## Ba2RuTaO6 (space group P4/mmm, #123)
DFT-PBE results
formation energy: -2.46 eV per atom

## rock-salt ZrS (space group Fm-3m, #225)
DFT-PBEsol results
formation energy: -1.54 eV per atom

## GeSb2S2Te2 (space group R3m)
DFT (LDA) results
remark: doubtful: it includes the strain energy of another functional's geometry
formation energy: -0.18 eV per atom

## BaPbHf2O6 (space group Pmm2, #25)
SCAN results
formation energy: -3.31 eV per atom

## V6AsN2 (space group P312, #149)
PW91 results
formation energy: -0.52 eV per atom

## AlB5N6 (space group R32)
PBE+D3 results
remark: doubtful: it includes the strain energy of another functional's geometry
formation energy: -1.10 eV per atom

## ZrW3S8 (space group Pmm2, #25)
PBE+D3(BJ) results
formation energy: -1.00 eV per atom

## LaNbO4 (space group P2/c, #13)
DFT-PBEsol results
remark: doubtful: it includes the strain energy of another functional's geometry
formation energy: -3.21 eV per atom

## PbCdI4 (space group P3m1, #156)
PBE+D3(BJ) results
formation energy: -0.90 eV per atom

## SrCaNi5Zn5 (space group Cmm2, #35)
DFT-PBE results
formation energy: -0.24 eV per atom

## Ga3V3N8 (space group P-6)
DFT-PBE results
remark: doubtful: it includes the strain energy of another functional's geometry
formation energy: -0.49 eV per atom

## In3Al3P3Sb2As (space group Aem2, #39)
PET-MAD-S 1.6 (machine-learned potential) results
formation energy: -0.40 eV per atom